First-principles data

aluminum nitride, complex formed by Ga at the Al position and Zr at the Al position, charge 0, spin 1/2, about Cs symmetry, nucleus: N with 2 Al at 1.86 Å, 1 Ga at 1.92 Å and 1 Zr at 2.20 Å, 2.2 Å from the atom with the most spin by HSE -> isotropic ¹⁴N hyperfine coupling a -2.92 MHz, axial ¹⁴N hyperfine coupling b (A∥ = a + 2b) 1.16 MHz, quadrupole coupling eQVzz/h of ¹⁴N 0.98 MHz, field-gradient asymmetry η 0.82, net spin on the atom (in its Voronoi cell) 0.047 electrons, net s spin on the atom (in its PAW sphere) -0.001 electrons
h-boron nitride, complex formed by Be at the B position and C at the N position, at the measured lattice, charge +1, spin 1/2, about Cs symmetry, nucleus: N with 2 B at 1.46 Å and 1 Be at 1.67 Å, with the most spin, mean of 2 alike by HSE -> isotropic ¹⁴N hyperfine coupling a 28.1 MHz, axial ¹⁴N hyperfine coupling b (A∥ = a + 2b) 23.4 MHz, quadrupole coupling eQVzz/h of ¹⁴N 2.89 MHz, field-gradient asymmetry η 0.47, net spin on the atom (in its Voronoi cell) 0.452 electrons, net s spin on the atom (in its PAW sphere) 0.016 electrons
gallium nitride, complex formed by Mg at the Ga position and P at the N position, charge 0, spin 1/2, about C3v symmetry, nucleus: N with 3 Ga at 1.91 to 1.93 Å and 1 Mg at 1.99 Å, 3.28 Å from the atom with the most spin, mean of 3 alike by HSE -> isotropic ¹⁴N hyperfine coupling a 6.04 MHz, axial ¹⁴N hyperfine coupling b (A∥ = a + 2b) 3.29 MHz, quadrupole coupling eQVzz/h of ¹⁴N -1.83 MHz, field-gradient asymmetry η 0.23, net spin on the atom (in its Voronoi cell) 0.061 electrons, net s spin on the atom (in its PAW sphere) 0.003 electrons
monoclinic ZrO2 (space group P21/c), Ga on Zr's site next to N on O's site, charge +3, spin 1/2, on the O site with 3 Zr at a mean 2.09 Å, about C1 symmetry, nucleus: N with 2 O at 1.29 to 1.35 Å, 1 Ga at 1.94 Å and 1 Zr at 2.79 Å, part of the defect and with the most spin by DD-PBE0 on HSE06 geometries -> isotropic ¹⁴N hyperfine coupling a 40.1 MHz, axial ¹⁴N hyperfine coupling b (A∥ = a + 2b) 31.7 MHz, quadrupole coupling eQVzz/h of ¹⁴N 4.45 MHz, net spin on the atom (in its Voronoi cell) 0.527 electrons
β-silicon nitride (space group P63/m, hexagonal), Bi at the Si position, charge -2, spin 1/2, about Cs symmetry, nucleus: N with 2 Si at 1.66 to 1.67 Å and 1 Bi at 2.39 Å, 2.39 Å from the atom with the most spin, mean of 2 alike by DD-PBE0 on HSE06 geometries -> isotropic ¹⁴N hyperfine coupling a 27.1 MHz, axial ¹⁴N hyperfine coupling b (A∥ = a + 2b) 4.30 MHz, quadrupole coupling eQVzz/h of ¹⁴N -1.92 MHz, net spin on the atom (in its Voronoi cell) 0.097 electrons
germanium, complex formed by a substitutional C atom and a substitutional N atom, at the measured lattice, charge 0, spin 1/2, about C3v symmetry, nucleus: N with 3 Ge at 1.94 to 1.95 Å, part of the defect, 3.61 Å from the atom with the most spin by PBEsol on HSE06 geometries -> isotropic ¹⁴N hyperfine coupling a 6.78 MHz, axial ¹⁴N hyperfine coupling b (A∥ = a + 2b) 0.13 MHz, quadrupole coupling eQVzz/h of ¹⁴N -4.24 MHz, net spin on the atom (in its Voronoi cell) 0.011 electrons
MgO (space group Fm-3m), Ga on Mg's site next to N on O's site, charge +1, spin 1/2, about C2v symmetry, nucleus: N with 1 Ga at 1.99 Å and 5 Mg at 2.17 to 2.22 Å, part of the defect and with the most spin by PBEsol on HSE06 geometries -> isotropic ¹⁴N hyperfine coupling a 13.2 MHz, axial ¹⁴N hyperfine coupling b (A∥ = a + 2b) 30.7 MHz, quadrupole coupling eQVzz/h of ¹⁴N 5.09 MHz, net spin on the atom (in its Voronoi cell) 0.670 electrons
sinoite (disilicon dinitride oxide), vanadium at the Si position, charge 0, spin 1/2, about C1 symmetry, nucleus: N with 2 Si at 1.71 to 1.72 Å and 1 V at 1.84 Å, 1.84 Å from the atom with the most spin by r2SCAN on HSE06 geometries (remark: in a test radical the isotropic part was over 25% off the all-electron value) -> isotropic ¹⁴N hyperfine coupling a -5.53 MHz, axial ¹⁴N hyperfine coupling b (A∥ = a + 2b) -1.87 MHz
HfZrO4 (space group Pc), N on O's site next to Sc on Hf's site, polar orthorhombic phase, Hf and Zr in alternate (001) planes, charge +1, spin 1/2, on the O site with 2 Hf and 1 Zr at a mean 2.11 Å, about C1 symmetry, nucleus: N with 1 O at 1.39 Å, 1 Sc at 2.08 Å and 1 Zr at 2.21 Å, part of the defect and with the most spin by PBEsol on HSE06 geometries -> isotropic ¹⁴N hyperfine coupling a 18.4 MHz, axial ¹⁴N hyperfine coupling b (A∥ = a + 2b) 35.4 MHz, quadrupole coupling eQVzz/h of ¹⁴N -6.71 MHz, net spin on the atom (in its Voronoi cell) 0.704 electrons
theta-alumina, complex formed by N at the O position and an Al vacancy defect, charge 0, spin 1, on the Al site with 4 O at a mean 1.77 Å and the O site with 3 Al at a mean 1.83 Å, about Cs symmetry, nucleus: N with 1 O at 1.27 Å and 1 Al at 2.30 Å, part of the defect and with the most spin by r2SCAN on HSE06 geometries (remark: in a test radical the isotropic part was over 25% off the all-electron value) -> isotropic ¹⁴N hyperfine coupling a 52.6 MHz, axial ¹⁴N hyperfine coupling b (A∥ = a + 2b) -21.0 MHz
α-quartz germanium dioxide, complex formed by N at the O position and N at the O position, charge -1, spin 1/2, about C1 symmetry, nucleus: N with 2 Ge at 1.75 Å, part of the defect, 2.83 Å from the atom with the most spin by DD-PBE0 on HSE06 geometries (remark: this charge is never the stable one) -> isotropic ¹⁴N hyperfine coupling a 40.2 MHz, axial ¹⁴N hyperfine coupling b (A∥ = a + 2b) 3.74 MHz, quadrupole coupling eQVzz/h of ¹⁴N -3.56 MHz, net spin on the atom (in its Voronoi cell) 0.082 electrons